We ran GGA-PBEsol on a neutral Pd-on-Y antisite defect (Pd(Y)) in intermetallic Y2PdGa [Fm-3m] (32 atoms/cell) and found that its mean density of states in a window of roughly ±0.4 eV centred on EF is 0.672 states/eV per atom.